First-principles data

a shorted capacitor of monoclinic (P21/c) Hf0.5Zr0.5O2 (001) between Ta-ended TaN(111) electrodes (8 cation planes thick, ordered alloy, clamped to the polar phase's lattice, twofold axis a along the polar phase's long axis, rock-salt TaN strained to fit the film, abrupt single-domain model) was studied in LDA on r2SCAN+rVV10 geometries (remark: not checked against measurements; a band edge may be pinned at the Fermi level; an electrode reconstructed in the reference capacitor), where its interface-and-field contribution to the energy relative to the polar capacitor equals -0.02 J/m².